{"compound": "beta-BaFe2S4", "system": "point defect Ba_i^{0}, 28 atoms per supercell", "method": "PBE", "max. displacement of host atoms [angstrom]": 1.180}
{"compound": "MgO (magnesium oxide)", "system": "(001)-oriented surface, d_slab = 8.3 Å", "method": "PW91", "E_surf [J/m2]": 0.9, "measured": "surface energy = 1.2 J/m² ((001) face, extrapolated to 0 K)"}
{"compound": "Zn4SO3", "space_group": "P-43m", "system": "point defect V_O^{0}, 32-atom supercell, elemental reference states", "method": "PBE", "formation energy [eV]": 3.7}
{"compound": "CdCl2 (cadmium chloride)", "space_group": "P-4m2", "system": "nanosheet, layer count 3", "method": "PBE+D3", "electron affinity [eV]": 4.6}
{"compound": "In3Ga3As2P4", "space_group": "Cm", "method": "PBE", "remark": "doubtful: it includes the strain energy of another functional's geometry", "ΔE_f [eV atom⁻¹]": -0.3}
{"compound": "BaSrCuO3", "space_group": "C2/m", "method": "MACE-MPA-0 (machine-learned potential)", "Hill-averaged shear modulus G_H [GPa]": 46.47, "Young's modulus E in the Hill approximation [GPa]": 118.6, "Poisson's ratio from the Hill-averaged bulk and shear moduli": 0.276, "isotropic aggregate V_P [km s⁻¹]": 5.113, "polycrystalline shear wave velocity [km s⁻¹]": 2.845, "elastic Debye temperature θ_D [K]": 372.6}
{"compound": "spinel iron chromium sulfide", "space_group": "Fd-3m", "system": "point defect V_S^{0}, 28-atom supercell, elemental reference states", "method": "PBE", "formation energy [eV]": 2.9}
{"compound": "Ge3Si2C", "space_group": "Imm2", "system": "(100)-oriented surface, d_slab = 3.6 Å", "method": "PBEsol", "mean nearest-neighbour (NN) spacing [angstrom]": 2.108, "slab thickness between the outermost nuclei [angstrom]": 5.464, "minimum nearest-neighbour distance [angstrom]": 1.792}
{"compound": "ordered Sc0.8In0.2N", "space_group": "I4/mmm", "system": "(110)-oriented surface, d_slab = 4.5 Å", "method": "r2SCAN", "calculated minimum direct energy gap [eV]": 1.427}
{"compound": "NbW", "space_group": "Cmmm", "system": "(010)-oriented surface, d_slab = 11.4 Å", "method": "PBE", "work function [eV]": 4.6}
{"compound": "ZrN", "space_group": "P63/mmc", "system": "(10-10) surface, 11.0 Å film", "method": "PBE", "remark": "doubtful: it includes the strain energy of another functional's geometry", "E_surf [J/m2]": 2.3}
{"compound": "ZrGaH3", "space_group": "C2/c", "system": "point defect F_H (next to 2 Ga, 2 H and 1 Zr), substituted fraction x = 1/18", "method": "PBEsol", "near-Fermi-level density of states (DOS, window half-width ≈ 0.4 eV) [states/eV per atom]": 0.201}